Simulation summary

Cl on Se's site in AsSe2 in C2 (site 4c at 0.17 0.79 0.85) was studied in hybrid DFT (HSE06), where its (+/0) donor level above the valence band equals 1.13 eV, its (+/0) donor level below the conduction band equals 0.64 eV, its (0/-) acceptor level above the valence band equals 1.54 eV and its (0/-) acceptor level below the conduction band equals 0.22 eV.
Within DFT (r2SCAN), a (001)-oriented surface of scheelite-type WBaO4 in I4_1/a, #88 (terminated by 2 O, with BaW beneath) is found to have a position of filled surface states above the valence band edge of 0.11 eV and a mean in-plane tensile surface stress of 0.8 N/m.
YCoB in P4/nmm was studied in r²SCAN+rVV10, where its shortest Co–B distance equals 2.00 Å and its shortest Y–B distance equals 2.81 Å.
monoclinic V3Cl8 in C2/m, #12 was studied in r²SCAN+U+rVV10, where its energy per unit area required to peel a layer from the bulk equals 13.1 meV/Å², its energy of exfoliation equals 52 meV/atom, its ionisation energy of the monolayer equals 6.05 eV, its single-layer electron affinity equals 5.84 eV and its single-layer total magnetization equals 7 μB per formula unit.
Within DFT (r2SCAN), the (111) surface of ThAu2In in Fm-3m (ending in Au over Th) is found to have a vacuum work function of 4.2 eV.
A (111)-oriented surface of orthorhombic AlCoFe14 in Cmmm, #65 (Fe7Co-terminated, with Fe7Al beneath) was studied in DFT (r2SCAN), where its vacuum work function equals 4.9 eV.
Within r²SCAN+rVV10, a (11-1)-oriented surface of monoclinic C4H8CuN4O8 in C2/c, #15 (terminated by O (out of HO3), with N, H, O, HO2 (out of HO3) and H beneath) is found to have a specific surface energy of 0.2 J m-2.
Within r²SCAN+rVV10 with HSE06 band edges, F at the S position in monoclinic ZrS3 in P2_1/m, #11 (2e position (0.74, 0.25, 0.45), grown under conditions most conducive to this defect) is found to have a formation energy for E_F in the middle of the band gap of 1.09 eV.